First-principles data

tetragonal NiCs₂Sb₂ (I4/m) by r2SCAN (remark: the magnetic order is undecided) → largest atomic moment 0.24 μB, magnetisation 0.02 T, size of the spin polarisation at Fermi level 60 %, lead of parallel spins over the best other order 0.0 meV per magnetic atom
cubic BiSrLi (F4̄3m) by r2SCAN → volume 35.6 Å³ per atom